Computed values

Q: What does r2SCAN give for Rb2HfBrI5 (No. 107) (lattice fixed to that of Cs2HfBrI5)?
A: The mean clamped-ion dielectric constant is 3.518, the n_avg (long-wavelength limit, mean over directions) is 1.876 and the birefringence (ne − no) is -0.044.

Task: estimate the PBEsol result for YLu3O8 (No. 8).
Answer: mean clamped-ion dielectric constant 4.310 and n_avg (long-wavelength limit, mean over directions) 2.076

Q: What does r2SCAN give for BaPb3S4 (No. 65) (remark: doubtful)?
A: The mean clamped-ion dielectric constant is 9.862 and the n_avg (long-wavelength limit, mean over directions) is 3.140.

Q: What does HLE16 give for Au4Se4Br3F (No. 1) (remark: doubtful)?
A: The mean clamped-ion dielectric constant is 7.779 and the n_avg (long-wavelength limit, mean over directions) is 2.789.

Task: estimate the PBEsol result for Li2TlGaTe4 (No. 82) (+2% strain along the [001] axis, no transverse cell relaxation) (remark: doubtful).
Answer: mean clamped-ion dielectric constant 9.022 and n_avg (long-wavelength limit, mean over directions) 3.004

Q: What does r2SCAN+D3(BJ)-ATM give for KRb3Cl4F4 (No. 38)?
A: The mean clamped-ion dielectric constant is 2.516 and the n_avg (long-wavelength limit, mean over directions) is 1.586.

Q: What does PBEsol give for RbBaP (No. 216) (remark: doubtful)?
A: The mean clamped-ion dielectric constant is 6.480 and the n_avg (long-wavelength limit, mean over directions) is 2.546.

Q: What does PBEsol give for Ag2SiS3 (No. 15) (remark: doubtful)?
A: The mean clamped-ion dielectric constant is 7.719 and the n_avg (long-wavelength limit, mean over directions) is 2.778.

Q: What does PBEsol give for LiZnP (P4/nmm) (remark: doubtful)?
A: The mean clamped-ion dielectric constant is 10.28 and the n_avg (long-wavelength limit, mean over directions) is 3.207.

Q: What does PBEsol give for Cd2In3GaO8 (R-3m) (remark: doubtful)?
A: The mean clamped-ion dielectric constant is 5.023, the Tr(κL)/3 at 300 K is 12.10 W m⁻¹ K⁻¹, the 300 K lattice thermal conductivity (LTC) transverse to the c axis is 12.31 W m⁻¹ K⁻¹, the c-axis phonon thermal conductivity κph at T = 300 K is 11.66 W m⁻¹ K⁻¹, the direction-averaged lattice contribution to the thermal conductivity at 300 K with every element isotopically pure is 12.19 W m⁻¹ K⁻¹ and the n_avg (long-wavelength limit, mean over directions) is 2.241.

Q: What does r2SCAN give for Mg2Ag4Si2SeS7 (No. 6)?
A: The mean clamped-ion dielectric constant is 5.343 and the n_avg (long-wavelength limit, mean over directions) is 2.312.

Q: What does PBEsol give for CsRbBr2F2 (I4mm)?
A: The mean clamped-ion dielectric constant is 2.921, the n_avg (long-wavelength limit, mean over directions) is 1.709 and the birefringence (ne − no) is 0.433.

Q: What does PBEsol give for CsMg4PAs2 (No. 123) (-2% biaxial strain parallel to (100)) (remark: doubtful)?
A: The mean clamped-ion dielectric constant is 7.617 and the n_avg (long-wavelength limit, mean over directions) is 2.760.

Q: What does HLE16 give for Cs2O8IBr (No. 119) (+1.5% biaxial strain parallel to (001))?
A: The mean clamped-ion dielectric constant is 2.142, the n_avg (long-wavelength limit, mean over directions) is 1.464 and the birefringence (ne − no) is -0.006.

Q: What does PBEsol give for SnC (R3m) (remark: doubtful)?
A: The mean clamped-ion dielectric constant is 10.14 and the n_avg (long-wavelength limit, mean over directions) is 3.185.

Task: estimate the r2SCAN result for Ba4In2AlGaO10 (Imm2).
Answer: mean clamped-ion dielectric constant 3.853 and n_avg (long-wavelength limit, mean over directions) 1.963

Task: estimate the PBEsol result for Cs2Mg2Au2Se3S (Cm).
Answer: mean clamped-ion dielectric constant 5.318 and n_avg (long-wavelength limit, mean over directions) 2.306

Q: What does LDA give for KHCl2 (No. 140)?
A: The mean clamped-ion dielectric constant is 2.612, the n_avg (long-wavelength limit, mean over directions) is 1.616 and the birefringence (ne − no) is -0.137.

Task: estimate the r2SCAN+D3(BJ) result for LaCS (C2/m).
Answer: mean clamped-ion dielectric constant 5.867 and n_avg (long-wavelength limit, mean over directions) 2.422

Q: What does PBEsol give for KH2N (No. 11)?
A: The mean clamped-ion dielectric constant is 2.781 and the n_avg (long-wavelength limit, mean over directions) is 1.668.

Q: What does r2SCAN+D3(BJ)-ATM give for TlGaF6 (No. 148)?
A: The mean clamped-ion dielectric constant is 2.554, the n_avg (long-wavelength limit, mean over directions) is 1.598 and the birefringence (ne − no) is 0.023.

Q: What does r2SCAN give for Y2ScInN4 (No. 65) (4 GPa) (remark: doubtful)?
A: The mean clamped-ion dielectric constant is 8.508 and the n_avg (long-wavelength limit, mean over directions) is 2.917.

Q: What does PBEsol give for CaRhO6I (No. 149) (lattice fixed to that of BaRhO6I) (remark: doubtful)?
A: The mean clamped-ion dielectric constant is 6.134 and the n_avg (long-wavelength limit, mean over directions) is 2.477.

Q: What does PBEsol give for CdMg3S2Te2 (No. 6) (-1.5% biaxial strain parallel to (001)) (remark: doubtful)?
A: The mean clamped-ion dielectric constant is 5.620 and the n_avg (long-wavelength limit, mean over directions) is 2.371.

Task: estimate the PBEsol result for HgGaAlTe4 (I-4) (remark: doubtful).
Answer: mean clamped-ion dielectric constant 10.79 and n_avg (long-wavelength limit, mean over directions) 3.285

Q: What does PBEsol give for NaSbTe2 (R3m) (remark: doubtful)?
A: The mean clamped-ion dielectric constant is 16.43 and the n_avg (long-wavelength limit, mean over directions) is 4.054.

Q: What does r2SCAN give for PbHgSTe (No. 8) (remark: doubtful)?
A: The mean clamped-ion dielectric constant is 14.56 and the n_avg (long-wavelength limit, mean over directions) is 3.815.

Q: What does SOGGA give for PbCO2Cl (No. 12) (-2% biaxial strain parallel to (010))?
A: The mean clamped-ion dielectric constant is 4.771 and the n_avg (long-wavelength limit, mean over directions) is 2.184.

Q: What does PBEsol give for Ba2LaNbO6 (No. 12)?
A: The mean clamped-ion dielectric constant is 4.938 and the n_avg (long-wavelength limit, mean over directions) is 2.222.

Task: estimate the r2SCAN result for PbLaAuSeTe2 (Cmcm) (remark: doubtful).
Answer: mean clamped-ion dielectric constant 13.75 and n_avg (long-wavelength limit, mean over directions) 3.708

Task: estimate the EV93 result for Mg2InPN4 (Pmn21).
Answer: mean clamped-ion dielectric constant 4.775 and n_avg (long-wavelength limit, mean over directions) 2.185

Q: What does r2SCAN give for Ca3GaAsO3 (No. 194) (remark: doubtful)?
A: The mean clamped-ion dielectric constant is 5.574 and the n_avg (long-wavelength limit, mean over directions) is 2.361.